Simulation summary

* Ga12 Mg1 Sc3 (P4/mmm): DFT (r2SCAN) interband part of Im ε(ω) at a photon energy of 0.5 eV 87, interband part of Im ε(ω) at a photon energy of 0.75 eV 50, interband part of Im ε(ω) at a photon energy of 1 eV 46, interband part of Im ε(ω) at a photon energy of 1.25 eV 49, interband part of Im ε(ω) at a photon energy of 1.5 eV 46, interband part of Im ε(ω) at a photon energy of 2 eV 35
* Bi1 In1 Sn4 (C2/m): DFT (r2SCAN) interband part of Im ε(ω) at a photon energy of 0.5 eV 106, interband part of Im ε(ω) at a photon energy of 0.75 eV 59, interband part of Im ε(ω) at a photon energy of 1 eV 38, interband part of Im ε(ω) at a photon energy of 1.25 eV 35, interband part of Im ε(ω) at a photon energy of 1.5 eV 29, interband part of Im ε(ω) at a photon energy of 2 eV 28
* Au1 Ba1 Ga3 (Cmcm): DFT (r2SCAN) interband part of Im ε(ω) at a photon energy of 0.5 eV 44, interband part of Im ε(ω) at a photon energy of 0.75 eV 36, interband part of Im ε(ω) at a photon energy of 1 eV 34, interband part of Im ε(ω) at a photon energy of 1.25 eV 32, interband part of Im ε(ω) at a photon energy of 1.5 eV 23, interband part of Im ε(ω) at a photon energy of 2 eV 16
* In1 O1 Sr3 (C2/c): r²SCAN+rVV10 interband part of Im ε(ω) at a photon energy of 3 eV 4.9, interband part of Im ε(ω) at a photon energy of 5 eV 3.4